Calculated properties

Q: What does r²SCAN give for intermetallic LaAu4GaAl8 in #139?
A: The reflectivity at 450 nm is 46 %, the reflectivity at 550 nm is 42 %, the reflectivity at 633 nm is 42 % and the reflectivity at 650 nm is 43 %.